the reaction PH3* → PH2* + H* on Al/Ir-terminated IrAl(110)
functional: rev-vdW-DF2
remark: not checked against measurements
reaction energy E_rxn, non-interacting separate adsorbates: -0.80 eV

dissociation of SiBr2I2* into SiBrI2* and Br* on the Si-terminated TiSi(210) surface (lattice parameters b < c < a)
functional: RPBE//rev-vdW-DF2
remark: not checked against measurements; an adsorbate has partly split
reaction energy E_rxn, non-interacting separate adsorbates: -0.97 eV

decomposition of surface-bound MoCl2 to surface-bound MoCl and Cl on Mo(110) with 5.3 coadsorbed C atoms per nm², 1.12 nm² cell
functional: rev-vdW-DF2
remark: this method puts whole depositions too far uphill; the surface itself rearranges; the layer rearranges into a higher form than its reference, and a lower one may exist; the layer has a lower arrangement that the search missed
reaction energy E_rxn, non-interacting separate adsorbates: -0.89 eV

splitting of adsorbed Al(N(CH3)2)(C2H5) into surface-bound Al(N(CH3)2) and C2H5 fragments on the aluminum-terminated (110) face of Al3Ta
functional: rev-vdW-DF2
remark: this method puts whole depositions too far uphill
reaction energy E_rxn, non-interacting separate adsorbates: 0.79 eV

otherwise hydrogen-terminated Si(110) surface, reaction SiH3* → SiH* + H2(g) (elimination from an adsorbed fragment; the group's H leaves with one of its own H atoms) at two bonded surface atoms (Si-SiH3 and Si-H), 1.25 nm² cell
functional: r2SCAN+rVV10
remark: not checked against measurements
overall reaction energy, products separated: 2.18 eV
reaction energy ΔE before by-product desorption, products adsorbed: 2.10 eV
desorption energy of the volatile product: 0.08 eV

the reaction IrH* + H* → Ir* + H2* on Si-terminated IrSi(011) (axes b < a < c)
functional: rev-vdW-DF2
remark: this method puts whole depositions too far uphill
reaction energy E_rxn, non-interacting separate adsorbates: 0.90 eV

the reaction CH3CH2C(O)CHCHCHCH* + O* → CH3CH2C(O)CHCHCHC* + OH* on Ru(0001)
functional: r2SCAN+rVV10//rev-vdW-DF2
remark: not checked against measurements
reaction energy E_rxn, non-interacting separate adsorbates: 0.43 eV

reaction MoBr4* + SiCl3* → MoBr3* + SiBrCl3* on the Si-terminated tetragonal MoSi2(112) surface
functional: optB88-vdW//rev-vdW-DF2
remark: this method puts whole depositions too far uphill
reaction energy E_rxn, non-interacting separate adsorbates: -0.36 eV